{"compound": "gaseous ZrCl3(NCO)", "system": "name: trichloro(isocyanato)zirconium", "method": "ωB97X-D3(BJ)", "r(Zr-Cl) (center to ligand) [Å]": 2.319, "internuclear separation R(Zr–N) [Å]": 2.004, "bond angle ∠(Cl–Zr–Cl) [degrees]": 110, "angle between the Zr–Cl and Zr–N bonds [degrees]": 109}
{"compound": "gaseous ZrCl(NMe2)⁻", "system": "doublet, anion of: chloro(dimethylamido)zirconium", "method": "ωB97X-D3(BJ)", "internuclear separation R(Zr–Cl) [Å]": 2.431, "internuclear separation R(Zr–N) [Å]": 2.060, "angle between the Zr–Cl and Zr–N bonds [degrees]": 142}
{"compound": "gaseous ZrCl3I⁻", "system": "doublet, anion of: trichloroiodozirconium", "method": "ωB97X-D3(BJ)", "r(Zr-Cl) (center to ligand) [Å]": 2.412, "internuclear separation R(Zr–I) [Å]": 2.766, "min ∠Cl-Zr-Cl [degrees]": 102, "largest Cl–Zr–Cl bond angle [degrees]": 127, "smallest Cl–Zr–I valence angle [degrees]": 101, "maximum Cl-Zr-I angle [degrees]": 124}
{"compound": "gas-phase conversion of ZrCl4 to Zr(NH2NH)Cl3 via protonolysis by N2H4 with release of HCl", "method": "ωB97X-D3(BJ)", "reacting Zr-Cl bond length in reactant 1 [Å]": 2.31, "Mayer's bond order for the reacting zirconium-chlorine bond in the first-listed reactant": 1.12, "q(Zr) (Hirshfeld, reactant 1) [e]": 0.63, "length of the hydrogen–nitrogen bond that reacts in the second reactant [Å]": 1.02, "MBO of the reacting H–N bond in reactant 2": 0.99}